Computed values

Crystal  Space group  System  Method  Remark  Result
the gas-phase reaction ZrF3Cl → ZrF2Cl + F  -  -  a collision-limit estimate on ωB97M-V//PBE0-D3(BJ)  not checked against measurements  log10 of an upper bound on the high-pressure rate constant in s⁻¹ at 200 °C -53.5; log10 of an upper bound on the high-pressure rate constant in s⁻¹ at 300 °C -41.2; log10 of an upper bound on the high-pressure rate constant in s⁻¹ at 400 °C -32.5
α-cristobalite SiO2(101) with 4.9 single silanols per nm²  -  reaction O-Hf(OEt)3* → O-Hf(OH)(OEt)2* + CH2=CH2 (alkene elimination; following O-H* + Hf(OEt)4 → O-Hf(OEt)3* + EtOH; the grafted Hf is bonded to one O and one OH of the surface), 1.63 nm² cell  HSE06-D3(BJ)//r2SCAN+rVV10  not checked against measurements  Ea from an intermediate 2.37 eV; Ea,rev (from adsorbed products) 1.29 eV
substitutional N at the O site in a-InGaZnO with In:Ga:Zn = 4:2:3  -  at EF = E_CBM, against ½N₂ and ½O₂  DD-PBE0  a learned potential made the glass; not checked against measurements, and a related check on crystals missed; a single hole may be bound too weakly  site-to-site variation (standard deviation) of ΔHf for the defect with charge 0 0.23 eV
gas-phase dissociative ionization e⁻ + GeH2(NHMe2) → GeH2⁺ (as loosely held pieces) + HNMe2 + 2 e⁻  -  -  PBE0-D3(BJ)//ωB97X-D3(BJ)  not checked against measurements  thermochemical threshold at 0 K 10.05 eV
stack of Al2O3 on Ga-terminated GaSb(001)  -  interface 1, the upper cation-terminated (001) face of GaSb against Al2O3  HSE06  one small model of the interface; this method missed its lab check  valence band offset, E_VBM(GaSb) − E_VBM(a-Al₂O₃) 3.08 eV; CBO, CBM of a-Al₂O₃ minus CBM of GaSb 1.81 eV
a-InGaZnO₄ (cooling rate 3 K/ps)  -  O atom (bonded to 1 In, 2 Ga and 1 Zn; 2.77 Å from the defect) at an O vacancy holding two H (charge 0; as two H on metals; the missing O was bonded to 3 Ga; nearest metals Ga at 1.6 Å, Ga at 2.1 Å, Ga at 2.8 Å, Ga at 2.9 Å and Zn at 3.3 Å)  r2SCAN  not checked against measurements; a learned potential made the glass; includes a lasting rearrangement of the glass; with the core hole its sign may differ  initial-state oxygen 1s core-electron binding energy minus its mean value in the film without defects 0.13 eV; initial-state O 1s core-level shift (CLS) from the same atom's binding energy in the pristine structure 0.20 eV
the bcc W(110) / about 5 Å of melt-quenched TaN / bcc W(110) junction  -  the lowest in energy of 3 small samples, listed from the bottom up, close-packed rows parallel  r2SCAN  a learned potential made the glass; the film has reacted with the leads  σ_Bader(W, bottom) -0.4 e/nm²; net Bader charge per unit area of the TaN -2.8 e/nm²; Q_Bader/A of the upper W 3.2 e/nm²
isolated Sr⁰–Bi⁰ atom pair  -  lowest state found, referenced to the free atoms  scalar-relativistic Hartree-Fock  not checked against measurements  E_int at R = 0.35 Å 10695.4 eV; E_int at R = 0.4 Å 7385.2 eV; E_int at R = 0.45 Å 5185.1 eV; E_int at R = 0.5 Å 3715.0 eV; E_int at R = 0.6 Å 2055.3 eV; E_int at R = 0.7 Å 1220.5 eV
the gas-phase reaction InF3(OH2) → InF3 + H2O  -  -  PBE0-D3(BJ)  -  length of the In-O bond to the dissociating ligand before dissociation 2.261 Å; total Wiberg-Mayer bond order to the leaving ligand 0.29; relaxed force constant of the cleaved bond, before cleavage 86 N/m; Q_Bader(L), L = leaving ligand, reactant geometry 0.09 e; ΔE_elec for dissociation into unrelaxed fragments 106 kJ mol⁻¹
cleavage of the Si–Si bond in the Si cluster model Si(OH)₃-SiH₃ by aqueous OH⁻  -  1 further explicit water, etchant at 1 mol/L, associative path  LC-ωPBE-D3(BJ)/SMD//B3LYP-D4  this method missed its lab check; with so few waters the separated reactants lie too high, so the etchant seems too reactive  Gibbs energy ΔG of the post-reactive complex relative to the reactants at infinite separation (25 °C) -128.2 kJ mol⁻¹
Ta₂C (tantalum hemicarbide)  P-3m1  tungsten diffusion via vacancies, Ta sublattice, paired with V_Ta, rich limits at the elemental references or the onset of spontaneous vacancy formation, other compounds not considered  r2SCAN  this method missed its lab check; diffusion in real samples may be far faster  activation energy of diffusion with equilibrium vacancies, Ta-rich 9.13 eV; activation energy of diffusion with equilibrium vacancies, C-rich 8.03 eV
gaseous BMe(OEt)  -  name: ethoxo(methyl)boron  ωB97X-D3(BJ)  -  B–C interatomic distance (central atom to ligand) 1.569 Å; distance between the boron and oxygen atoms 1.336 Å; ∠C–B–O 124 deg